Simulation summary

Task: estimate the r²SCAN result for MgZr6In (P4/mmm).
Answer: mean Bader charge on magnesium atoms 1.42 e, mean Bader charge on zirconium atoms 0.01 e and mean Bader charge on indium atoms -1.50 e

Q: What does HSE give for Na4Cr3NpS8 (R-3m, no. 166)?
A: The calculated bandgap energy is 1.14 eV.

Task: estimate the r2SCAN shifted to the HSE06 gap result for CaPtH3 (C2/c, no. 15).
Answer: calculated optical absorption onset relative to Eg 0.08 eV, direct absorption edge (α = 10 μm⁻¹) 2.48 eV, α_dir(589 nm) 0.00 per μm and η_max of an ideal 0.5 μm thick solar cell (direct transitions only) 17.8 %

Q: What does r2SCAN+rVV10 give for TaBS (P-3m1, no. 164)?
A: The CIE 1976 lightness is 69, the CIELAB a* (+ red, − green) is 2, the b* coordinate in CIELAB colour space is 0.00 and the chroma in the CIE L*a*b* colour space is 2.

Q: What does r²SCAN give for Pd4AuSb (C2/m)?
A: The mean imaginary part of the interband dielectric function from 800 to 2500 nm is 45.

Q: What does r2SCAN+rVV10 give for TiTaF (Cm, no. 8)?
A: The DOS(EF) (with SOC) is 0.76 per eV per atom and the E_coh with spin-orbit coupling is 6.17 eV/atom.

Q: What does r2SCAN+rVV10 give for Rb2CeTbSe4 (P2/m)?
A: The enthalpy of formation is -2.02 eV/atom.

Task: estimate the r²SCAN result for SrCu4BiP2 (P4/mmm).
Answer: shear modulus of elasticity 33.7 GPa, E 87.1 GPa, Poisson ratio (ν) 0.29, mass per unit volume 6.89 g/cm³, bulk modulus 69.6 GPa and elastic anisotropy (universal index) 0.88

Q: What does r2SCAN+U give for Fr2PuO2Br4 (P21/c, no. 14)?
A: The principal EFG component Vzz at the Fr site is 3.80 ×10²¹ V/m², the electric field gradient asymmetry η at the francium nucleus is 0.95, the principal EFG component Vzz at the O site is 2.84 ×10²¹ V/m², the electric field gradient asymmetry η at the oxygen nucleus is 0.15, the size of the O NMR quadrupolar coupling CQ is 1.76 MHz and the max. NQR freq. (O) is 0.525 MHz.

Task: estimate the r2SCAN shifted to the HSE06 gap+SOC result for Tl2U3O8(TeO3)2 (P-1, no. 2).
Answer: n(589 nm) nearly ⊥ ab 1.98, refractive index at 589 nm for light polarized at 41° to a 2.05 and refractive index for 589 nm light polarised at an angle of 32° to the b-axis 2.09

Q: What does r2SCAN+rVV10 give for C12H16Cl4N2O6Pd (P-1)?
A: The B/G ratio is 2.83, the vl is 3.75 km s⁻¹, the transverse sound velocity is 1.84 km s⁻¹, the average elastic wave velocity vm is 2.06 km s⁻¹, the Debye temperature TD is 279 K and the minimum lattice contribution to the thermal conductivity is 0.85 W/m·K.

Q: What does r²SCAN give for Sr3In8 (Immm)?
A: The average volume per atom is 30.8 A^3/atom.

Task: estimate the r²SCAN result for SrAl4Sb2O12 (I4/m, no. 87).
Answer: me* (∥ ab) 0.47 m_0 and electron effective mass along [001] 0.42 m_0

Q: What does r²SCAN give for CaRh2 (P63/mmc, no. 194)?
A: The principal EFG component Vzz at the Ca site is 0.24 ×10²¹ V/m², the electric field gradient asymmetry η at the calcium nucleus is 0.00, the size of the Ca NMR quadrupolar coupling CQ is 0.234 MHz and the max. NQR freq. (Ca) is 0.050 MHz.

Task: estimate the r2SCAN+rVV10 result for Ga2BiAs (I-42d).
Answer: volume-normalised absorption cross-section of a small spherical particle in water over 400–700 nm 9.6 μm²/μm³ and volume-normalised absorption cross-section of a small spherical particle in water over 700–1350 nm 1.7 μm²/μm³

Q: What does HSE give for K3Zn2MnF9 (P4/mmm, no. 123)?
A: The calculated bandgap energy is 4.30 eV.

Q: What does r2SCAN+rVV10 give for La3Au2As4 (C2/m)?
A: The maximum ρλ over the transport axes is 68.6 ×10⁻¹⁶ Ω m².

Task: estimate the r²SCAN result for Pr2Cu2Cd (C2/m, no. 12).
Answer: shear modulus of elasticity 17.7 GPa, E 48.2 GPa, Poisson ratio (ν) 0.36, mass per unit volume 7.39 g/cm³, bulk modulus 57.1 GPa and elastic anisotropy (universal index) 0.93

Q: What does r²SCAN give for Sc3Nb3Ru10B4 (Amm2, no. 38)?
A: The average Bader volume per Sc atom is 9.9 Å^3, the average Bader volume per Nb atom is 12.7 Å^3, the average Bader volume per Ru atom is 17.1 Å^3 and the average Bader volume per B atom is 7.9 Å^3.

Q: What does r²SCAN give for NbV3Ru4 (P4/mmm, no. 123) (remark: metallic, and in good metals electrons carry most of the heat)?
A: The B/G ratio is 2.60, the vl is 6.29 km s⁻¹, the transverse sound velocity is 3.17 km s⁻¹, the average elastic wave velocity vm is 3.55 km s⁻¹, the Debye temperature TD is 439 K and the minimum lattice contribution to the thermal conductivity is 1.2 W/m·K.

Q: What does r2SCAN+rVV10 give for KNbBr6 (F-43m, no. 216)?
A: The effective mass of electrons is 1.40 m_0.

Task: estimate the r²SCAN result for Na3CeF7 (Cm).
Answer: average Bader volume per Na atom 8.6 Å^3, average Bader volume per Ce atom 15.4 Å^3 and average Bader volume per F atom 16.6 Å^3

Task: estimate the r²SCAN result for LaCo4Ge6 (I-42m, no. 121).
Answer: real permittivity ε′ at 633 nm 17 and optical dielectric constant (imaginary part, 633 nm) 26

Task: estimate the r²SCAN result for La2PtAu3Zn4 (P-4m2, no. 115).
Answer: maximum ρλ over the transport axes 30.1 ×10⁻¹⁶ Ω m²